Computed values

amorphous In-Ga-Zn-O (In:Ga:Zn = 3:2:1), O atom (neighbours Ga at 1.82 Å (which has 4 O), Zn at 1.95 Å (4 O), Ga at 1.98 Å (5 O)), quenched, defect-free, sample ID 6 by HSE06 ΔSCF on r2SCAN geometries (remark: not checked against measurements; a learned potential made the glass) → core-level O 1s binding-energy shift (relative to its element's mean in the defect-free film) 0.15 eV
amorphous In-Ga-Zn-O (In:Ga:Zn = 10:1:1), O atom (of a hydroxyl; neighbours Zn at 2.02 Å (which has 4 O), In at 2.31 Å (6 O), In at 2.33 Å (6 O); H at 0.968 Å; 0.97 Å from the defect) at an O vacancy holding two H (charge +2; as one H on metal and a hydroxyl; the missing O was bonded to 2 Ga and 1 Zn; nearest metals Ga at 1.8 Å, Zn at 1.9 Å, Ga at 2.8 Å, Ga at 3.2 Å and In at 3.5 Å) by HSE06 ΔSCF on r2SCAN geometries (remark: a learned potential made the glass; without the cell's charged background, about 0.2 eV higher per unit of positive charge) → core-level O 1s binding-energy shift (relative to its element's mean in the defect-free film) 1.82 eV
amorphous In-Zn oxide (In:Zn = 1:3), O atom (neighbours Zn at 1.91 Å (which has 4 O), Zn at 1.98 Å (4 O), Zn at 2.01 Å (4 O), Zn at 2.20 Å (4 O); 2.67 Å from the defect) at interstitial H (charge -1; as H on metal; nearest metals Zn at 1.6 Å, Zn at 2.4 Å, Zn at 2.4 Å, Zn at 2.7 Å and Zn at 3.2 Å) by HSE06 ΔSCF on r2SCAN geometries (remark: not checked against measurements; a learned potential made the glass; usually not the lowest form at this charge; includes a lasting rearrangement of the glass; without the cell's charged background, about 0.2 eV higher per unit of positive charge) → core-level O 1s binding-energy shift (relative to its element's mean in the defect-free film) -0.27 eV
baddeleyite-type HfO2, Si–Ba complex (Si_Hf–Ba_Hf), charge -2, atom: O with 1 Si at 1.65 Å, 1 Hf at 2.17 Å and 1 Ba at 2.48 Å, 1.6 Å from the defect by r2SCAN ΔSCF (remark: such values missed their lab check) → core-level O 1s binding-energy shift (relative to the same site in the perfect crystal) -0.62 eV, core-level O 1s binding-energy shift (relative to the mean over O's sites in the perfect crystal) -0.86 eV, initial-state part of the O 1s shift (relative to the same site in the perfect crystal) -0.95 eV, final-state (screening) part of the O 1s shift (relative to the same site in the perfect crystal) 0.33 eV
ordered Hf0.5Zr0.5O2 [Pc], Ga–C complex (Ga_Hf–C_O), polar orthorhombic phase, Hf and Zr in alternate (001) planes, charge +3, on the O site with 2 Zr at 2.04 to 2.16 Å and 1 Hf at 2.13 Å, atom: O with 1 C at 1.43 Å, 1 Zr at 2.14 Å and 1 Hf at 2.26 Å, 1.4 Å from the defect by PBEsol ΔSCF on r2SCAN geometries (remark: such values missed their lab check) → core-level O 1s binding-energy shift (relative to the same site in the perfect crystal) 1.68 eV, core-level O 1s binding-energy shift (relative to the mean over O's sites in the perfect crystal) 1.90 eV
HfO2 on In3GaZn2O8 (both amorphous), O atom (bonded to 1 H at 0.96 Å, 1 Zn at 2.07 Å and 2 Hf at 2.28 to 2.53 Å; bonded to the added H; 0.3 Å into the amorphous In3GaZn2O8 from the interface) at N on O's site with added H (charge +6; 1.2 Å into the amorphous In3GaZn2O8 from the interface) in a stack by r2SCAN ΔSCF on HSE06 geometries (remark: atoms' shifts narrowly missed their lab check; one small model of the interface; includes a wider rearrangement of the stack; atoms move off their sites) → core-level O 1s binding-energy shift (relative to the same atom without the defect) 2.46 eV
In-Ga-O in the amorphous phase (In:Ga at. ratio 3:1), O atom (neighbours Ga at 1.86 Å (which has 5 O), In at 2.19 Å (6 O), In at 2.23 Å (4 O), In at 2.24 Å (6 O); 3.26 Å from the defect) at an O vacancy holding one H (charge -1; as H on metal; the missing O was bonded to 4 In; nearest metals In at 2.0 Å, In at 2.3 Å, In at 2.3 Å, In at 2.3 Å and In at 3.6 Å) by HSE06 ΔSCF on r2SCAN geometries (remark: not checked against measurements; a learned potential made the glass; it may ionize in a larger cell; metals trap two of the electrons, and in HSE06 such forms are almost never as stable as charge +1; without the cell's charged background, about 0.2 eV higher per unit of positive charge) → core-level O 1s binding-energy shift (relative to its element's mean in the defect-free film) -0.66 eV
Ga-Zn-O in the amorphous phase (Ga:Zn at. ratio 2:1), O atom (of a hydroxyl; neighbours Ga at 1.93 Å (which has 5 O), Zn at 2.18 Å (5 O), Zn at 2.24 Å (5 O); H at 0.971 Å; 0.97 Å from the defect) at interstitial H (charge +1; as a hydroxyl; nearest metals Ga at 2.3 Å, Zn at 2.6 Å, Zn at 2.6 Å, Ga at 3.0 Å and Zn at 3.3 Å) by LAK ΔSCF on r2SCAN geometries (remark: a learned potential made the glass; without the cell's charged background, about 0.2 eV higher per unit of positive charge) → core-level O 1s binding-energy shift (relative to its element's mean in the defect-free film) 1.75 eV
OH-terminated α-cristobalite SiO2(101) bearing 4.9 single Si–OH groups per square nanometer, O atom (in C4H11O2Si; bonded to C and Si; accepting an H bond from O; one of 2 alike) of the adsorbed product of the step O-Si(OEt)3* → O-SiH(OEt)2* + MeCH=O (earlier: Si(OEt)4 binds at O-H and loses OEt as EtOH), surface coverage 0.61 nm⁻² by HSE06 ΔSCF on r2SCAN+rVV10 geometries (remark: not checked against measurements; the product may have lower forms) → core-level O 1s binding-energy shift (relative to O bonded to C and Si in gaseous Si(OEt)4) 0.72 eV
alpha-quartz GeO2, oxygen divacancy (V_O–V_O), charge +2, atom: O with 3 Ge at 1.88 to 1.92 Å, 1.9 Å from the defect by PBEsol ΔSCF on r2SCAN geometries (remark: such values missed their lab check; an unsure alignment) → core-level O 1s binding-energy shift (relative to the perfect crystal) 2.25 eV
monoclinic Ga2O3, Pt incorporated on the Ga sublattice (Pt_Ga), charge +1, on the Ga site with 6 O at 1.94 to 2.07 Å, atom: O with 2 Ga at 1.86 to 1.97 Å and 1 Pt at 2.01 Å, 2.0 Å from the defect by r2SCAN ΔSCF (remark: such values missed their lab check) → core-level O 1s binding-energy shift (relative to the same site in the perfect crystal) 0.78 eV, core-level O 1s binding-energy shift (relative to the mean over O's sites in the perfect crystal) 0.55 eV, initial-state part of the O 1s shift (relative to the same site in the perfect crystal) 1.12 eV, final-state (screening) part of the O 1s shift (relative to the same site in the perfect crystal) -0.34 eV
HfO2/SiO2 on Si(110), O atom (bonded to 1 Si at 1.62 Å and 1 Hf at 2.06 Å with an angle of 137°; 2.1 Å from the defect's centre; 0.3 Å into the amorphous HfO2 from the SiO2/HfO2 interface nearest the channel's upper face) at an O vacancy (charge +2; 0.9 Å into the amorphous HfO2 from the SiO2/HfO2 interface nearest the channel's upper face) in a stack by PBEsol ΔSCF on HSE06 geometries (remark: atoms' shifts narrowly missed their lab check; one small model of the interface; includes a wider rearrangement of the stack; a final state kept from drawing electrons into an empty level; includes this model's interface dipole) → core-level O 1s binding-energy shift (relative to the mean line inside the amorphous SiO2 on the channel's upper face without the defect) -0.80 eV, initial-state part of the O 1s shift (relative to the mean line inside the amorphous SiO2 on the channel's upper face without the defect) -0.18 eV, final-state (screening) part of the O 1s shift (relative to the mean line inside the amorphous SiO2 on the channel's upper face without the defect) -0.62 eV